compound & space group & system & theory & remark & surface energy [J/m²] & lab value \\
\hline
geikielite (TiMgO3) & - & (0001) face, 18.5 Å film & DFT (PBEsol) & - & 1.1 & - \\
(11-20) VTi2CN2 surface & P3m1 & 5.9 Å film & SevenNet-l3i5 (machine-learned potential) & - & 2.5 & - \\
β-MoB & Cmcm & (001) surface, 10.7 Å film & WC & doubtful: it includes the strain energy of another functional's geometry & 3.8 & - \\
(100) β-Ga2O3 surface & C2/m & 6.1 Å film & DFT (PBE) & - & 0.4 & - \\
(110) NaTl-type AlLi surface & - & 15.7 Å film & r2SCAN+D3(BJ) & - & 1.0 & - \\
(100) PdPt5Si3 surface & C2 & 12.3 Å film & PET-OMat-S (machine-learned potential) & - & 1.3 & - \\
(010) PbRbI3 surface & Pnma & 9.5 Å film & PET-OMat-S (machine-learned potential) & - & 0.1 & - \\
(0001) 2H-Ag surface & - & 9.5 Å film & DFT-LDA & doubtful: it includes the strain energy of another functional's geometry & 1.1 & Ag (Fm-3m): mean surface energy = 1.1 J/m² (at the melting point) \\
(11-20) GaAgO2 surface & P3m1 & 6.2 Å film & MACE-MPA-0 (machine-learned potential) & - & 0.1 & - \\
(010) ordered Ta0.5Nb0.5N surface & Pmm2 & 10.3 Å film & DFT (r2SCAN) & - & 3.3 & - \\
Fe2CoCu & Pmmm & (110) surface, 8.0 Å film & DFT-LDA & - & 2.6 & - \\
(001) alpha-cristobalite SiO2 surface & P41212 & 7.1 Å film & WC & doubtful: it includes the strain energy of another functional's geometry & 2.0 & SiO2 (amorphous, fused silica): mean surface energy = 0.3 J/m² (approximate, solid-vapour) \\